DFT results

Compound & Method & Remark & Result \\
\hline
junction between AlAs and GaAs$_{1-x}$P$_x$ (x = 0.375) on a (001) GaAs substrate & HSE06+SOC & - & electron barrier from the first layer into the second 0.111 eV; hole barrier from the first layer into the second -0.477 eV; calculated first layer's gap 1.971 eV; calculated second layer's gap 1.605 eV \\
PdSn on InP(001) & r2SCAN & - & interface energy 0.76 J/m² \\
YAu on top of H-terminated diamond(110) & r2SCAN & - & interface energy 0.18 J/m² \\
film of Co$_2$MnSn(100) on ZrSi(010) & r2SCAN+rVV10 & - & work of separation 3.78 J/m²; shortest distance across 2.14 Å; contact potential -0.24 eV \\
junction between Ca$_x$Pb$_{1-x}$TiO$_3$ (x = 0.5) and BaZr$_x$Ti$_{1-x}$O$_3$ (x = 0.5) on a (001) CaHfO$_3$ substrate & a dielectric-dependent hybrid+SOC & this method failed a lab check: barrier for electrons & electron barrier from the first layer into the second 0.445 eV \\
film of Ni(100) on Cu$_2$HgGeS$_4$(001) & r2SCAN+rVV10 & this method failed a lab check: work of separation & work of separation 2.47 J/m² \\
Ni(111) on LaAlO3(11−20) (rhombohedral perovskite structure) & r2SCAN+rVV10 & this method failed a lab check: a work of adhesion's change between two substrates & work of separation 1.46 J/m²; work of adhesion (at most twice the metal's surface energy) 1.46 J/m²; contact angle 114 degrees \\
TaPd$_3$ on top of ZnTe(110) & r2SCAN & - & interface energy 0.65 J/m² \\
Fd-3m YNi2(110) on F-43m ZnTe(110) & r2SCAN+rVV10 & this method failed a lab check: work of separation & work of separation 2.07 J/m² \\
In2Se3-oct/TeO$_2$ van der Waals heterostructure & r2SCAN+rVV10 with HSE06 band edges & this method failed a lab check: barrier for holes & hole barrier from the lower sheet into the upper 0.269 eV \\
Ti$_5$Te$_4$ on top of Si(001) & r2SCAN & - & interface energy 0.92 J/m² \\
film of TiTc(100) on tetragonal GeO$_2$(100) & r2SCAN+rVV10 & this method failed a lab check: work of separation & work of separation 3.56 J/m² \\